Simulation summary

formula, functional, remark, result
chlorine ad-atom on a single freestanding sheet of 2H-phase WS2, rev-vdW-DF2, not checked against measurements, uncharged-defect formation energy (μ from Cl2 gas) 0.47 eV
Ti_Mo in free-standing monolayer 2H-MoSe2, HSE06, "a lower bound, as the guest's own compounds aren't counted; not checked against measurements", "formation energy E_f of the neutral defect in the Mo-rich limit, relative to hcp Ti -0.30 eV; formation energy E_f of the neutral defect in the Se-rich limit, relative to hcp Ti -2.61 eV"
Br on Se's site in free-standing monolayer InSe, HSE06, "depends on the cell's size; a lower bound, as the guest's own compounds aren't counted; not checked against measurements", "neutral-state formation energy at In-rich chemical potentials, with solid bromine as the Br source -0.19 eV; neutral-state formation energy at Se-rich chemical potentials, with solid bromine as the Br source 1.11 eV"
CO on P's site in free-standing monolayer phosphorene, r2SCAN+rVV10, not checked against measurements, "formation energy when neutral (from graphite, O2 gas and black P) -0.60 eV; formation energy when neutral (with P from the monolayer itself and the rest from the elements) -0.51 eV"
Fe_Mo in free-standing monolayer 2H-MoS2, HSE06, a hybrid suits the metal reservoir poorly; not checked against measurements, E_f (q = 0) relative to bcc Fe and bcc Mo 4.01 eV
a vacancy of Ge in free-standing monolayer GeS (puckered), rev-vdW-DF2, not checked against measurements, formation energy when neutral (from diamond-structure Ge) 1.17 eV; E^f(q = 0) at the Ge-rich limit 1.17 eV; E^f(q = 0) at the S-rich limit 0.71 eV
C on S's site in free-standing monolayer 1T-HfS2, rev-vdW-DF2, "the same atoms are lower as another defect; a lower bound, as the guest's own compounds aren't counted; not checked against measurements", "formation energy in the neutral charge state in the Hf-rich limit, with C referenced to graphite 2.64 eV; formation energy in the neutral charge state in the S-rich limit, with C referenced to graphite 5.00 eV"
substitutional P on the N site (P_N) in freestanding monolayer h-BN, r2SCAN+rVV10, depends on the cell's size; not checked against measurements, formation energy when neutral (from black P and N2 gas) 4.17 eV
"H_ad–Re_W complex, free-standing 2H-phase WSe2 single layer", rev-vdW-DF2, "the same atoms are lower as another defect; a lower bound, as the guest's own compounds aren't counted; not checked against measurements", "defect formation energy (DFE) at q = 0, W-rich, with Re relative to hcp Re and H relative to H2 gas 2.48 eV; defect formation energy (DFE) at q = 0, Se-rich, with Re relative to hcp Re and H relative to H2 gas 1.00 eV"
H adatom adjacent to a vacant Mo site in suspended monolayer 2H-MoTe2, rev-vdW-DF2, "the same atoms are lower as another defect; a lower bound, as the guest's own compounds aren't counted; not checked against measurements", "energy of formation when neutral, molybdenum-rich, taking hydrogen from H2 gas 3.85 eV; energy of formation when neutral, tellurium-rich, taking hydrogen from H2 gas 3.32 eV"
Bi on Se's site in free-standing monolayer SnSe (puckered), r2SCAN+rVV10, "a lower bound, as the guest's own compounds aren't counted; not checked against measurements", "neutral-state formation energy at Sn-rich chemical potentials, with solid bismuth as the Bi source 1.31 eV; neutral-state formation energy at Se-rich chemical potentials, with solid bismuth as the Bi source 1.96 eV"
H substituting for S in free-standing monolayer 1T-SnS2, r2SCAN+rVV10, "a lower bound, as the guest's own compounds aren't counted; not checked against measurements", "energy of formation when neutral, tin-rich, taking hydrogen from H2 gas 1.54 eV; energy of formation when neutral, sulfur-rich, taking hydrogen from H2 gas 2.23 eV"
N replacing one Se atom in an isolated Janus MoSSe monolayer of 2H type, r2SCAN+rVV10, not checked against measurements, neutral defect formation energy referenced to N2 gas and solid Se 1.31 eV
Pd_ad on free-standing monolayer PdSe2 (pentagonal), r2SCAN+rVV10, not checked against measurements, "zero-charge defect formation energy, bulk fcc palladium reservoir 1.47 eV; E^f(q = 0) at the Se-rich limit 1.97 eV; E^f(q = 0) at the Pd-rich limit 1.47 eV"
Zn_Ge in free-standing puckered monolayer GeSe, HSE06, "a lower bound, as the guest's own compounds aren't counted; not checked against measurements", "formation energy E_f of the neutral defect in the Ge-rich limit, relative to hcp Zn -0.75 eV; formation energy E_f of the neutral defect in the Se-rich limit, relative to hcp Zn -1.11 eV"
Br substituting for S in free-standing monolayer 1T-PtS2, rev-vdW-DF2, not checked against measurements, formation energy of the neutral defect relative to solid Br and α-S 0.98 eV
indium atom replacing silicon in a free-standing MoSi2N4 monolayer, r2SCAN+rVV10, a carrier spreads over the cell; not checked against measurements, formation energy when neutral (from solid In and diamond-structure Si) 4.44 eV
freestanding GaS monolayer with one S atom replaced by OH, r2SCAN+rVV10, "a lower bound, as the guest's own compounds aren't counted; not checked against measurements", "neutral formation energy, Ga-rich, with O from O2 gas and H from H2 gas -1.69 eV; neutral formation energy, S-rich, with O from O2 gas and H from H2 gas -0.22 eV"
F on Se's site in free-standing monolayer 1T-SnSe2, r2SCAN+rVV10, "depends on the cell's size; a lower bound, as the guest's own compounds aren't counted; not checked against measurements", "energy of formation when neutral, tin-rich, taking fluorine from F2 gas -3.03 eV; energy of formation when neutral, selenium-rich, taking fluorine from F2 gas -2.47 eV"
phosphorus atom replacing selenium in a free-standing GaSe monolayer, r2SCAN+rVV10, "a lower bound, as the guest's own compounds aren't counted; not checked against measurements", "formation energy for q = 0, Ga-rich, with μ_P set by black P 0.50 eV; formation energy for q = 0, Se-rich, with μ_P set by black P 1.76 eV"
F adatom defect in free-standing monolayer SnO, rev-vdW-DF2, not checked against measurements, uncharged-defect formation energy (μ from F2 gas) -2.14 eV
Ga adatom defect in free-standing monolayer GaTe, rev-vdW-DF2, not checked against measurements, formation energy in the neutral charge state (μ_Ga from bulk Ga) 1.36 eV; E^f(q = 0) at the Ga-rich limit 1.36 eV; E^f(q = 0) at the Te-rich limit 1.94 eV